Calculated properties

Crystal & Space group & System & Functional & Remark & Result \\
\hline
beta-trisilicon tetranitride & - & C_N-B_Si associate, charge +1, spin 1/2, on the N site with 3 Si at a mean 1.73 Å, about C1 symmetry, nucleus: C with 1 N at 1.54 Å and 2 Si at 1.88 Å, part of the defect and with the most spin & r²SCAN on HSE06 geometries & - & Voronoi spin population of the atom 0.742 electrons \\
baddeleyite-type hafnium dioxide & - & Au_Hf, charge -2, spin 1/2, about C1 symmetry, nucleus: Hf with 7 O at 2.05 to 2.29 Å, 3.04 Å from the atom with the most spin & DD-PBE0 on HSE06 geometries & - & Voronoi spin population of the atom -0.001 electrons \\
elemental silicon (Si) & - & C_i-C_Si associate, charge 0, spin 1, about D2d symmetry, nucleus: Si with 4 Si at 2.35 to 2.36 Å, 9.24 Å from the atom with the most spin, mean of 8 alike & DD-PBE0 on HSE06 geometries & - & Voronoi spin population of the atom 0.004 electrons \\
4H-carborundum & - & B_Si, 4H polytype, charge 0, spin 1/2, on the hexagonal site of Si, about Cs symmetry, nucleus: Si with 4 C at 1.86 to 1.89 Å, 1.86 Å from the atom with the most spin, mean of 2 alike & PBEsol on HSE06 geometries & - & Voronoi spin population of the atom 0.009 electrons \\
hafnium(IV) silicate (HfSiO4) & I41/amd, #141 & P_Si, charge 0, spin 1/2, about C2 symmetry, nucleus: Hf with 8 O at 2.11 to 2.27 Å, 3.5 Å from the atom with the most spin, mean of 2 alike & hybrid DFT (HSE06) & this charge is never the stable one & Voronoi spin population of the atom 0.007 electrons; atomic d spin population ρd (PAW sphere) 0.007 electrons \\
α-quartz silicon(IV) oxide & - & H_i-Sn_Si associate, charge 0, spin 1/2, about C1 symmetry, nucleus: Sn with 3 O at 1.94 to 2.01 Å, part of the defect and with the most spin & hybrid DFT (HSE06) & - & Voronoi spin population of the atom 0.489 electrons; site-projected net spin of s character (PAW sphere) 0.302 electrons; p-projected spin magnetization within the atom's PAW sphere 0.121 electrons; atomic d spin population ρd (PAW sphere) 0.016 electrons; Nf↑ − Nf↓ in the atom's PAW sphere 0.018 electrons \\
zinc-blende Si0.5Ge0.5 & F-43m, #216 & Vac_Ge, an ordered alloy, charge -3, spin 1/2, about C2v symmetry, nucleus: Si with 4 Ge at 2.41 to 2.46 Å, 4.39 Å from the atom with the most spin, mean of 2 alike & PBEsol on HSE06 geometries & a lower, rearranged state exists; the state is in doubt & Voronoi spin population of the atom 0.039 electrons \\